crystal & system & functional & remark & result \\
\hline
Cs adatom on free-standing 1H-MoSe$_{2}$ monolayer with a Mo monovacancy & - & RPBE on r2SCAN+rVV10 geometries & not checked against measurements; assumes that the spin changes freely & penetration barrier through the sheet from the landing site 5.07 eV \\
one F atom on free-standing monolayer 1H-WSe$_{2}$ with a double Se vacancy spanning both faces at minimum separation & - & HSE06-D3(BJ) on r2SCAN+rVV10 geometries & r2SCAN+rVV10 missed the one such barrier measured; bonds of the sheet break open; only between two bound sites, not for getting free; leaving the opening costs more; partly strain, at r2SCAN+rVV10's lattice constant & penetration barrier through the sheet from the landing site 2.05 eV \\
one Sc atom on free-standing monolayer 1H-MoSe2 with two neighbouring empty Se columns & - & r2SCAN+rVV10 & not checked against measurements; a trap on the path costs more to leave; assumes that the spin changes freely; leaving the opening costs more & penetration barrier through the sheet from the landing site 0.83 eV \\
single Mo atom on freestanding 1H-MoS$_{2}$ monolayer with two adjacent S column vacancies (four S atoms missing) & - & rev-vdW-DF2 on r2SCAN+rVV10 geometries & not checked against measurements; a trap on the path costs more to leave; leaving the opening costs more & penetration barrier through the sheet from the landing site 1.52 eV \\
one Cr atom on free-standing single-layer 1H-MoS$_{2}$ with 2 S vacancies at nearest separation across the two faces, at +6% (tensile) biaxial strain & - & r2SCAN+rVV10 & not checked against measurements; assumes that the spin changes freely; leaving the opening costs more & penetration barrier through the sheet from the landing site 0.95 eV \\
one Nb atom on free-standing monolayer 1H-MoS2 with three empty S columns about one ring & - & rev-vdW-DF2 on r2SCAN+rVV10 geometries & not checked against measurements; leaving the opening costs more & penetration barrier through the sheet from the landing site 2.18 eV \\
isolated Ca atom on defective free-standing ML 1T-SnS$_{2}$ (one V_S, upper S sublayer) & - & HSE06+rVV10 on r2SCAN+rVV10 geometries & not checked against measurements; a trap on the path costs more to leave; from below, a trap on the path costs more to leave & penetration barrier from above, relative to the landing site 1.41 eV; activation energy for passing through the sheet from below, starting from the landing site 1.87 eV \\
one O atom on free-standing graphene with a divacancy whose 4 rim atoms each carry one H & - & RPBE-D3(0) on r2SCAN+rVV10 geometries & r2SCAN+rVV10 missed the one such barrier measured; a trap on the path costs more to leave; only between two bound sites, not for getting free; partly strain, at r2SCAN+rVV10's lattice constant & penetration barrier through the sheet from the landing site 0.85 eV \\
single Zr atom on freestanding 1T-PtS$_{2}$ monolayer with two S vacancies at nearest sites on opposite faces & - & RPBE on r2SCAN+rVV10 geometries & not checked against measurements; may not be converged; the empty opening is metastable; a trap on the path costs more to leave; leaving the opening costs more & penetration barrier through the sheet from the landing site 0.09 eV \\
one F atom on free-standing monolayer h-BN, 21.8° tilt grain boundary (pentagons and heptagons, B–B bonds) & the relaxed defect's two sides differ, and one is called the upper & RPBE-D3(0) on r2SCAN+rVV10 geometries & r2SCAN+rVV10 missed the one such barrier measured; bonds of the sheet break open; partly strain, at r2SCAN+rVV10's lattice constant & barrier to pass through the sheet from where it lands, from above 3.49 eV; bottom-to-top penetration barrier from the landing site 2.98 eV; transition-state energy for permeation relative to the free atom 0.27 eV; transition-state energy for passing through the sheet, relative to ½ F$_{2}$ 1.24 eV; ΔE$_{TS}$ (permeation, pristine-sheet adatom reference) 2.06 eV \\
single Cd atom on free-standing monolayer 1H-WS$_{2}$ with a V_WS6 vacancy complex (one W and its six S neighbours missing) & - & r2SCAN+rVV10 & not checked against measurements; the empty opening is metastable; the atom falls into the opening, which then holds it; leaving the opening costs more & penetration barrier through the sheet from the landing site 0.00 eV \\
one In adatom on freestanding monolayer h-BN with a single V_B, in-plane lattice expanded by 4% biaxially & - & HSE06+rVV10 on r2SCAN+rVV10 geometries & not checked against measurements; leaving the opening costs more & penetration barrier through the sheet from the landing site 0.17 eV \\